Simulation summary

Q: What does r²SCAN+rVV10 on rescaled r²SCAN geometries give for interstitial N in Ta2C (P-3m1) (under 1 bar each of NH3 and H2, if no compound forms) (remark: not checked against measurements; beyond the dilute limit, so only a formal value)?
A: The log10 of the solubility in N atoms per host atom (100 °C) is 9.5, the log10 of the solubility in N atoms per host atom (400 °C) is 5.6 and the log10 of the solubility in N atoms per host atom (800 °C) is 4.0.

Q: What does r²SCAN give for the N–vacancy complex in gold (No. 225) (vacancies in equilibrium, under 1 bar of N2, if no compound forms) (remark: not checked against measurements)?
A: The log10 of the solubility in N atoms per host atom (100 °C) is -59.5, the log10 of the solubility in N atoms per host atom (400 °C) is -34.5 and the log10 of the solubility in N atoms per host atom (800 °C) is -22.7.